Computed values

1. AgIn<sub>3</sub>P<sub>2</sub>Te<sub>2</sub> (P-4m2, no. 115), temperature: 300: HSE06 hybrid DFT lattice thermal conductivity along c at 300 K by the Boltzmann equation in HSE06 1.61 W/(m K)
2. Ge<sub>3</sub>NaP<sub>3</sub> (Pmc2<sub>1</sub>, no. 26), temperature: 300: HSE06 hybrid DFT lattice thermal conductivity along c at 300 K by the Boltzmann equation in HSE06 1.89 W/(m K)
3. ordered In<sub>0.75</sub>Ga<sub>0.25</sub>P (I-42m, no. 121), temperature: 300: HSE06 hybrid DFT lattice thermal conductivity along c at 300 K by the Boltzmann equation in HSE06 45.39 W/(m K)
4. ErBiO3 (R3c), temperature: 300: HSE06 hybrid DFT lattice thermal conductivity along c at 300 K by the Boltzmann equation in HSE06 4.40 W/(m K)
5. Mg2HgS3 (Fdd2), temperature: 300: HSE06 hybrid DFT lattice thermal conductivity along c at 300 K by the Boltzmann equation in HSE06 2.49 W/(m K)
6. ordered Mg<sub>0.25</sub>Hg<sub>0.25</sub>Zn<sub>0.5</sub>Se (I-42m, no. 121), temperature: 300: HSE06 hybrid DFT lattice thermal conductivity along c at 300 K by the Boltzmann equation in HSE06 3.03 W/(m K)
7. indium disilicate (P2<sub>1</sub>/c, no. 14), temperature: 300: HSE06 hybrid DFT lattice thermal conductivity along c at 300 K by the Boltzmann equation in HSE06 5.68 W/(m K)
8. FeAs4 (C2/m), temperature: 300: HSE06 hybrid DFT lattice thermal conductivity along c at 300 K by the Boltzmann equation in HSE06 23.83 W/(m K)
9. BaCa<sub>2</sub>O<sub>3</sub> (P-3m1, no. 164), temperature: 300: HSE06 hybrid DFT lattice thermal conductivity along c at 300 K by the Boltzmann equation in HSE06 3.24 W/(m K)
10. Ga<sub>2</sub>MgN<sub>4</sub>Sn (Pc, no. 7), temperature: 300, grain: 20: HSE06 hybrid DFT lattice thermal conductivity along c at 300 K by the Boltzmann equation in HSE06 63.76 W/(m K)
11. Cu2HgGeSeS3 (Cm), temperature: 300: HSE06 hybrid DFT lattice thermal conductivity along c at 300 K by the Boltzmann equation in HSE06 1.88 W/(m K)
12. SrAu2O4 (I41/a), temperature: 300: HSE06 hybrid DFT lattice thermal conductivity along c at 300 K by the Boltzmann equation in HSE06 15.79 W/(m K)
13. AgCu<sub>2</sub>PS<sub>4</sub> (Pmn2<sub>1</sub>, no. 31), temperature: 300: HSE06 hybrid DFT lattice thermal conductivity along c at 300 K by the Boltzmann equation in HSE06 1.16 W/(m K)
14. B-Nb2O5 (C2/c), temperature: 300: HSE06 hybrid DFT lattice thermal conductivity along c at 300 K by the Boltzmann equation in HSE06 7.31 W/(m K); vs experimental value: Nb2O5 (amorphous): thermal conductivity 1.1 W/(m K) (film, 298 K, after heating to 500 C, picosecond thermoreflectance)
15. titanium(IV) carbonate (Pa-3, no. 205), temperature: 300: HSE06 hybrid DFT lattice thermal conductivity along c at 300 K by the Boltzmann equation in HSE06 1.45 W/(m K)
16. BaGa2O4 (P21/m), temperature: 300: HSE06 hybrid DFT lattice thermal conductivity along c at 300 K by the Boltzmann equation in HSE06 3.45 W/(m K)